Compound  Case  Method  Remark  Preferred charge state in the p-type limit (Fermi level at the Si0.75Ge0.25 VBM) [e]  Stable charge state at the CBM of Si0.75Ge0.25 [e]
Ge vacancy near the interface of SiO2 on relaxed Si0.75Ge0.25(001)  7.9 Å into the Si0.75Ge0.25 from interface 1, at a site bonded to 1 Ge + 3 Si  HSE  one site in one model; shallow levels aren't counted  1  -2
interstitial H near the interface of pseudomorphic Si0.75Ge0.25 on Si(001)  6.8 Å into the Si from interface 1, bonded to 2 Si at charge +1, bonded to 1 Si at charge -1  r²SCAN  one site in one model; shallow levels aren't counted  1  -1
Si vacancy with added H near the interface of HfO2/SiO2 on Si0.75Ge0.25(001) strained to Si  3.1 Å into the Si0.75Ge0.25 from interface 1, the upper (001) face of Si0.75Ge0.25 against SiO2  r²SCAN  one site in one model; shallow levels aren't counted; a charge that is stable in HSE06 wasn't tried in r2SCAN  0.00  -1